Simulation summary

Compound & Space group & System & measured & Method & Calculated smallest direct gap [eV] \\
\hline
KHgF3 & Pm-3m & - & - & LDA+SOC & 2.925 \\
Cu2ZnSiS4 & Pc & under uniaxial strain of -0.5% in the [100] direction & unstrained Cu2ZnSiS4 (wurtz-stannite, Pmn21): smallest direct gap = 3.32 eV (300 K) & revPBE0 & 3.886 \\